First-principles data

formula & case & method & remark & result \\
\hline
hydroxyl-covered α-Al$_2$O$_3$(1$\bar{1}$02) bearing 4.1 bridging and 4.1 terminal OH per nm² & C atom (bonded to H and 2 C; 3.2 Å above the adsorbate-free surface's top heavy atom) of intact adsorbed pyridine, coverage 0.82 per nm² & PBEsol ΔSCF on r2SCAN+rVV10 geometries & not checked against measurements & core-level C 1s binding-energy shift (relative to C bonded to H and 2 C in gaseous pyridine, 1.39 and 1.39 Å from its heavy neighbours) -0.51 eV \\
SiO$_2$ on 4H-SiC(0001) and (000-1) & C atom (bonded to 1 C at 1.52 Å and 3 Si at 1.97 to 1.98 Å; 1.6 Å from the defect's centre; 3.2 Å into the 4H-SiC from the interface at the C face (000-1) of 4H-SiC) at a Si vacancy (charge +2; 3.8 Å into the 4H-SiC from the interface at the C face (000-1) of 4H-SiC) in a stack & r2SCAN ΔSCF on HSE06 geometries & atoms' shifts narrowly missed their lab check; one small model of the interface; atoms move off their sites & core-level C 1s binding-energy shift (relative to the mean line inside the 4H-SiC without the defect) 1.94 eV \\
bare Cu(111) & C atom (bonded to H and 2 C; one of 4 alike) of intact adsorbed benzotriazole, coverage 1.14 per nm² & RPBE ΔSCF on r2SCAN+rVV10 geometries & not checked against measurements & core-level C 1s binding-energy shift (relative to C bonded to H and 2 C in gaseous benzotriazole, a mean over 4 such atoms, after adding the adsorbate-free surface's work function) -1.43 eV \\
α-cristobalite SiO2(101) with 4.9 Si-H per nm² & C atom (in C5H9O2; bonded to H and 2 C) of reacted acetylacetone (enol) (turned into C5H9O2 (with H from the slab, on Si)), coverage 0.61 per nm² & PBEsol ΔSCF on r2SCAN+rVV10 geometries & not checked against measurements; other products may be lower & core-level C 1s binding-energy shift (relative to C bonded to H and 2 C in gaseous Hacac) -1.00 eV \\
hydroxylated m-HfO$_2$($\bar{1}$11) with 2.3 terminal OH, 2.3 bridging OH and 2.3 H$_2$O per nm² & C atom (in C2H6In; bonded to 3 H and In; one of 2 alike) of the adsorbed product of the step O-H* + InMe3 → O-InMe2* + CH4, coverage 0.76 per nm² & PBEsol ΔSCF on r2SCAN+rVV10 geometries & not checked against measurements; the product may have lower forms & core-level C 1s binding-energy shift (relative to C bonded to 3 H and In in gaseous InMe3) -0.64 eV \\
0.25 ML O(hcp)/Ru(0001)-(2×2) & C atom (bonded to H, 2 C and Mo; one of 2 alike) of intact adsorbed Mo(C6H6)2, coverage 0.99 per nm² & r2SCAN ΔSCF on r2SCAN+rVV10 geometries & not checked against measurements; partly dissociated, with a bond stretched by over 18%; at best metastable, as a reacted form is lower; a bond of the surface opens & core-level C 1s binding-energy shift (relative to C bonded to H, 2 C and Mo in gaseous Mo(C6H6)2, after adding the adsorbate-free surface's work function) -0.85 eV; initial-state part of the C 1s shift (relative to C bonded to H, 2 C and Mo in gaseous Mo(C6H6)2, after adding the adsorbate-free surface's work function) 1.49 eV; final-state (screening) part of the C 1s shift (relative to C bonded to H, 2 C and Mo in gaseous Mo(C6H6)2, after adding the adsorbate-free surface's work function) -2.34 eV \\
In$_2$O$_3$(111) (bixbyite, clean surface) & C atom (in C5H7O2; bonded to O and 2 C; one of 2 alike) of reacted acetylacetone (enol) (split into C5H7O2 (on In) and H (on O)), coverage 0.56 per nm² & r2SCAN ΔSCF on r2SCAN+rVV10 geometries & not checked against measurements; other products may be lower; less sure, as electrons probably drifted into a level that the hole pulls down & core-level C 1s binding-energy shift (relative to C bonded to O and 2 C in gaseous Hacac, C-O 1.25 Å, C-C 1.43 to 1.50 Å) -0.62 eV; final-state (screening) part of the C 1s shift (relative to C bonded to O and 2 C in gaseous Hacac, C-O 1.25 Å, C-C 1.43 to 1.50 Å) -1.53 eV \\
clean rutile TiO$_2$(110) surface & C atom (in CH3; bonded to 3 H, and to Ti of the surface) of the adsorbed product of the step InMe3 → InMe2* + Me*, coverage 0.87 per nm² & r2SCAN ΔSCF on r2SCAN+rVV10 geometries & not checked against measurements; the product may have lower forms & core-level C 1s binding-energy shift (relative to C bonded to 3 H and In in gaseous InMe3) -0.81 eV; initial-state part of the C 1s shift (relative to C bonded to 3 H and In in gaseous InMe3) 0.74 eV; final-state (screening) part of the C 1s shift (relative to C bonded to 3 H and In in gaseous InMe3) -1.55 eV \\
bare Ge(100), with buckled dimers (p(2×2)) & C atom (bonded to 3 F and C; one of 2 alike) of intact adsorbed hexafluoroacetylacetone (enol), coverage 0.78 per nm² & HSE06 ΔSCF on r2SCAN+rVV10 geometries & not checked against measurements; less sure, as electrons probably drifted into a level that the hole pulls down & core-level C 1s binding-energy shift (relative to C bonded to 3 F and C in gaseous Hhfac, a mean over 2 such atoms) -2.48 eV \\
fluorinated wurtzite-phase ZnO(10$\bar{1}$0) carrying 11.9 F/nm² & C atom (bonded to 3 H and Si; one of 3 alike) of intact adsorbed SiMe3(NMe2), coverage 0.75 per nm² & HSE06 ΔSCF on r2SCAN+rVV10 geometries & not checked against measurements; the surface is metastable, as it has a lower form; a bond of the surface opens & core-level C 1s binding-energy shift (relative to C bonded to 3 H and Si in gaseous SiMe3(NMe2)) 1.12 eV \\
bare θ-TaN(0001), ending in Ta & C atom (in C2H3O; bonded to 3 H and C) of reacted acetic acid (split into C2H3O (on Ta), O (on Ta) and H (on Ta)), coverage 1.12 per nm² & RPBE ΔSCF on r2SCAN+rVV10 geometries & not checked against measurements; the surface is metastable, as it has a lower form; other products may be lower & core-level C 1s binding-energy shift (relative to C bonded to 3 H and C in gaseous AcOH, after adding the adsorbate-free surface's work function) -1.78 eV \\
Si(100)-(2×1):F with F–Si–Si–F dimers & C atom (in C4F5; bonded to 2 F and C; C-F 1.31 Å, C-C 1.33 Å) of reacted hexafluorobutadiene (split into C4F5 (on Si) and F (on Si)), coverage 0.85 per nm² & r2SCAN ΔSCF on r2SCAN+rVV10 geometries & not checked against measurements; other products may be lower & core-level C 1s binding-energy shift (relative to C bonded to 2 F and C in gaseous C4F6) -1.23 eV; initial-state part of the C 1s shift (relative to C bonded to 2 F and C in gaseous C4F6) 0.31 eV; final-state (screening) part of the C 1s shift (relative to C bonded to 2 F and C in gaseous C4F6) -1.54 eV \\
4H-silicon carbide & Mg–S defect pair ($\mathrm{Mg_{Si}}$–$\mathrm{S_{C}}$), 4H polytype, charge 0, on the Si site with 4 C at 1.88 to 1.89 Å and the C site with 4 Si at 1.89 Å, atom: C with 3 Si at 1.81 to 1.83 Å and 1 Mg at 2.03 Å, 2.0 Å from the defect & PBEsol ΔSCF on r2SCAN geometries & such values missed their lab check & core-level C 1s binding-energy shift (relative to the same site in the perfect crystal) -1.21 eV; core-level C 1s binding-energy shift (relative to the mean over C's sites in the perfect crystal) -1.24 eV \\
bare TiN(100) & C atom (in C12H29N3Ta; bonded to N and 3 C) of the adsorbed product of the step Ta(NtBu)(NEt2)3 → Ta(NtBu)(NEt2)2* + NEt2*, coverage 0.86 per nm² & RPBE ΔSCF on r2SCAN+rVV10 geometries & not checked against measurements; the product may have lower forms; the hole is probably overscreened in this small cell & core-level C 1s binding-energy shift (relative to C bonded to N and 3 C in gaseous Ta(NtBu)(NEt2)3, after adding the adsorbate-free surface's work function) -1.07 eV \\
bare monoclinic ZrO2(-111) & C atom (bonded to 3 H and C; one of 4 alike) of intact adsorbed SiH3(NiPr2), coverage 0.75 per nm² & HSE06 ΔSCF on r2SCAN+rVV10 geometries & not checked against measurements & core-level C 1s binding-energy shift (relative to C bonded to 3 H and C in gaseous SiH3(NiPr2)) -0.79 eV \\
pristine aluminum (111) substrate & C atom (in C4H10AlO; bonded to 3 H and C; one of 2 alike) of the adsorbed product of the step AlMe2(OiPr) → AlMe(OiPr)* + Me*, coverage 0.91 per nm² & RPBE ΔSCF on r2SCAN+rVV10 geometries & not checked against measurements; the product may have lower forms; the hole is probably overscreened in this small cell & core-level C 1s binding-energy shift (relative to C bonded to 3 H and C in gaseous AlMe2(OiPr), after adding the adsorbate-free surface's work function) -0.80 eV \\